DFT results

C3Ge3Si2 (space group #42), neutral germanium on the carbon site (GeC) (site 2 of 2), pure-element reservoirs, 40-atom supercell | MS2 (remark: doubtful: it includes the strain energy of another functional's geometry) | defect formation enthalpy ΔHf 0.36 eV
Sc4Si3 (space group I-43d), neutral B interstitial, 28-atom cell | HSE03 | N(E) within ~0.4 eV of EF 0.318 states/eV per atom
CdHg4S2Se3 (space group #44), (100)-oriented surface, 6.4 Å thick | LDA | ionization energy 5.53 eV
ordered In0.75Al0.25As (space group #160), neutral missing arsenic atom (VAs) (site 6 of 8), pure-element reservoirs, 48-atom supercell | TM (remark: doubtful: it includes the strain energy of another functional's geometry) | defect formation enthalpy ΔHf 2.33 eV
Ru2Ni6Si3Ge (space group Pm) | PET-OMat-S (machine-learned potential) | enthalpy of formation -0.46 eV/atom
K2NbO6Ta (space group #44) | PBEsol | me* 0.42 m₀
FrI3Zn (space group #36), (010)-oriented surface, 22.1 Å thick | PBEsol | E_vac − E_CBM 2.95 eV
YSc2Pd4Zn (space group R-3m), Ga substituting for Zn, 1 in 4 | r2SCAN | length of lattice vector a 4.591 angstrom | c lattice constant 23.70 angstrom | average distance from the dopant site to its 14 nearest neighbors 2.933 angstrom | relative variation of the volume per atom 0.208 %
CuOY3 (space group #63), (100)-oriented surface, 5.3 Å thick | PBEsol | N(E) within ~0.4 eV of EF 1.054 states/eV per atom
CrIn2O8Te (space group #65) | MS0 | largest local spin magnetic moment μ_spin 2.029 Bohr magnetons
HgS (space group P42/mnm), (101) surface, 14.4 Å film | PBEsol | calculated min. direct gap 1.879 eV; vs expt.: bulk HgS (α (cinnabar, hexagonal), P3121): band gap 2.0 eV
AsGa3In2Sb4 (space group #44), (010)-oriented surface, 4.4 Å thick | HSE06 | calculated Eg 1.11 eV
HfSb2 (space group #140), (101)-oriented surface, 11.3 Å thick | r2SCAN | N(E) within ~0.2 eV of EF 0.365 states/eV per atom
AgAu5Sb (space group #123), silicon on the antimony site (SiSb), 1 out of 4 | r2SCAN | length of lattice vector a 4.162 angstrom | c lattice constant 7.765 angstrom | average distance from the dopant site to its 8 nearest neighbors 2.642 angstrom | relative variation of the volume per atom -2.275 %
C4Hf6N3Nb (space group #8), neutral missing hafnium atom (VHf) (site 4 of 6), pure-element reservoirs, 42-atom supercell | HSE06 (remark: doubtful: it includes the strain energy of another functional's geometry) | defect formation enthalpy ΔHf 9.17 eV
BrTe2ThTl (space group #11), (100)-oriented surface, 9.1 Å thick | r2SCAN+SOC | E_vac − E_CBM 4.33 eV
B3Ru2 (space group #194), palladium on the ruthenium site (PdRu), 6.25% Pd doping | r2SCAN+rVV10 | N(E) within ~0.4 eV of EF 0.215 states/eV per atom
La3Bi2S (space group P-3m1), Se substituting for S, 1 in 4 | r2SCAN+SOC | N(E) within ~0.4 eV of EF 0.374 states/eV per atom
AlB3NP3 (space group #38) | r2SCAN | volume per atom 11.8 Å³/atom
ScZr7 (space group Immm), neutral Zr vacancy (next to 2 Sc and 9 Zr), 24-atom cell, Zr-rich | SOGGA (remark: doubtful: it includes the strain energy of another functional's geometry) | defect formation enthalpy ΔHf 2.13 eV
SiZr2 (space group #140), sodium on the silicon site (NaSi), 1 out of 8 | PBEsol | substitutional energy 5.28 eV
Cu4RuY5 (space group #123), (110)-oriented surface, 4.8 Å thick | MACE-MPA-0 (machine-learned potential) | specific surface energy 0.92 J/m2
HfO2 (space group #60) | PBEsol | median of the optical transition energies 8.546 eV
Bi2MgO6 (space group #136), (001)-oriented surface, 4.9 Å thick | HSE06 | E_vac − E_CBM 5.44 eV